DFT results

LiMnCO₇S in #4 was studied in r²SCAN+U, where its nearest neighbours (C–O) equals 1.22 Å, its nearest neighbours (S–O) equals 1.45 Å, its nearest neighbours (Li–O) equals 1.90 Å and its nearest neighbours (Mn–O) equals 1.94 Å.
AuAgHf in #123 was studied in DFT-r2SCAN, where its nearest neighbours (Ag–Au) equals 2.88 Å, its nearest neighbours (Hf–Ag) equals 2.91 Å and its nearest neighbours (Hf–Au) equals 2.91 Å.
Within DFT-r2SCAN, CoMg in #129 is found to have a nearest neighbours (Co–Co) of 2.37 Å and a nearest neighbours (Mg–Co) of 2.73 Å.
Np₂Tl₂O₇ in #12 was studied in DFT-r2SCAN, where its nearest neighbours (Np–O) equals 1.83 Å and its nearest neighbours (Tl–O) equals 2.61 Å.
InRaIO₆ in #149 was studied in DFT-r2SCAN, where its nearest neighbours (I–O) equals 1.89 Å, its nearest neighbours (In–O) equals 2.17 Å and its nearest neighbours (Ra–O) equals 2.78 Å.
Within r²SCAN+rVV10, Pt₃Rb₂Te₄ in #69 is found to have a nearest neighbours (Pt–Te) of 2.63 Å and a nearest neighbours (Rb–Rb) of 3.59 Å.
NbRhP in P-62m was studied in DFT-r2SCAN, where its nearest neighbours (Rh–P) equals 2.32 Å and its nearest neighbours (Nb–P) equals 2.52 Å.
Within r²SCAN+rVV10, C₂₈H₂₄CoN₄O₁₀ in #2 is found to have a nearest neighbours (H–O) of 0.99 Å, a nearest neighbours (H–C) of 1.08 Å, a nearest neighbours (C–O) of 1.26 Å, a nearest neighbours (N–O) of 1.30 Å, a nearest neighbours (C–C) of 1.37 Å and a nearest neighbours (Co–O) of 2.05 Å.
Within DFT-r2SCAN, AlZn₂Hf₂ in #127 is found to have a nearest neighbours (Zn–Zn) of 2.42 Å, a nearest neighbours (Zn–Al) of 2.54 Å and a nearest neighbours (Hf–Zn) of 2.76 Å.
Within DFT-r2SCAN, FeMnLaP₂ in #119 is found to have a nearest neighbours (Fe–P) of 2.33 Å, a nearest neighbours (Mn–P) of 2.33 Å and a nearest neighbours (La–P) of 3.17 Å.
Within DFT-r2SCAN, Ir₂Y₃ in #164 is found to have a nearest neighbours (Y–Ir) of 2.92 Å.
Within DFT-r2SCAN, Nb₃TaNa₄N₈ in #166 is found to have a nearest neighbours (Ta–N) of 2.10 Å, a nearest neighbours (Nb–N) of 2.11 Å and a nearest neighbours (Na–N) of 2.49 Å.
Within r²SCAN+rVV10, Bi₃Er₅ in #62 is found to have a nearest neighbours (Er–Bi) of 3.02 Å.
Within DFT-r2SCAN, CuBaIO₆ in #149 is found to have a nearest neighbours (I–O) of 1.89 Å, a nearest neighbours (Cu–O) of 1.99 Å and a nearest neighbours (Ba–O) of 2.68 Å.
Within DFT-r2SCAN, InPt₂MgLi₄ in #115 is found to have a nearest neighbours (Li–Li) of 2.69 Å, a nearest neighbours (Li–Mg) of 2.69 Å, a nearest neighbours (Li–Pt) of 2.71 Å and a nearest neighbours (Pt–In) of 2.73 Å.
In2SnO5 in Pnma was studied in DFT-r2SCAN, where its nearest neighbours (Sn–O) equals 1.93 Å and its nearest neighbours (In–O) equals 2.08 Å.
AuPt₄Ni₅ in #123 was studied in DFT-r2SCAN, where its nearest neighbours (Ni–Pt) equals 2.60 Å and its nearest neighbours (Ni–Au) equals 2.70 Å.
ZnAgYF₆ in #163 was studied in DFT-r2SCAN, where its nearest neighbours (Zn–F) equals 2.04 Å, its nearest neighbours (Y–F) equals 2.19 Å and its nearest neighbours (Ag–F) equals 2.47 Å.
C19H14IN in P-1 was studied in r²SCAN+rVV10, where its nearest neighbours (C–H) equals 1.08 Å, its nearest neighbours (C–C) equals 1.37 Å, its nearest neighbours (C–N) equals 1.37 Å and its nearest neighbours (C–I) equals 2.10 Å.
PdCaAs in #187 was studied in DFT-r2SCAN, where its nearest neighbours (Pd–As) equals 2.45 Å and its nearest neighbours (Ca–As) equals 3.19 Å.
Within r²SCAN+rVV10, Ba3SnBr2 in Immm is found to have a nearest neighbours (Ba–Sn) of 3.39 Å and a nearest neighbours (Ba–Br) of 3.41 Å.
Within DFT-r2SCAN, Rh8AuB5 in C2/m is found to have a nearest neighbours (Rh–B) of 2.04 Å and a nearest neighbours (Rh–Au) of 2.81 Å.
Within r²SCAN+rVV10, PbTl₂At₄ in #65 is found to have a nearest neighbours (Pb–At) of 3.35 Å and a nearest neighbours (Tl–At) of 3.48 Å.
Within r²SCAN+U, ScPuO5 in C2/c is found to have a nearest neighbours (Pu–O) of 1.86 Å and a nearest neighbours (Sc–O) of 2.05 Å.
Cu₄BaO₄ in #125 was studied in r²SCAN+U, where its nearest neighbours (Cu–O) equals 1.80 Å and its nearest neighbours (Ba–O) equals 2.76 Å.
Within r²SCAN+rVV10, Sr₂TeS in #166 is found to have a nearest neighbours (Sr–S) of 3.07 Å and a nearest neighbours (Sr–Te) of 3.27 Å.
Cd₄Ag₃F₁₂ in #204 was studied in DFT-r2SCAN, where its nearest neighbours (Cd–F) equals 2.23 Å and its nearest neighbours (Ag–F) equals 2.26 Å.
Tb2Al3Ge4 in Cmce was studied in DFT-r2SCAN, where its nearest neighbours (Al–Ge) equals 2.50 Å and its nearest neighbours (Tb–Ge) equals 3.05 Å.
Within r²SCAN+U, PuGeF₆ in #166 is found to have a nearest neighbours (Pu–F) of 2.17 Å and a nearest neighbours (Ge–F) of 2.21 Å.
KWO₈P₂ in #14 was studied in r²SCAN+U, where its nearest neighbours (P–O) equals 1.48 Å, its nearest neighbours (W–O) equals 1.70 Å and its nearest neighbours (K–O) equals 2.61 Å.
Within DFT-r2SCAN, RbLi₂I₃O₉ in #14 is found to have a nearest neighbours (I–O) of 1.80 Å, a nearest neighbours (Li–O) of 1.91 Å and a nearest neighbours (Rb–O) of 2.91 Å.
Au₈Ni₄Ca in #139 was studied in DFT-r2SCAN, where its nearest neighbours (Ni–Au) equals 2.61 Å, its nearest neighbours (Ni–Ni) equals 2.61 Å and its nearest neighbours (Ca–Au) equals 2.99 Å.